Simulation summary

Formula, Space group, Functional, Isochoric specific heat at 298 K [J/(g K)]
Zn₃MnSe₄, P4̄3m, DFT-r2SCAN, 0.334
Cu2SiTe3, Cc, r²SCAN+rVV10, 0.262
Mg₂VO₃, Immm, r²SCAN+U, 0.762
RbSrCl3, Pnma, r²SCAN+rVV10, 0.432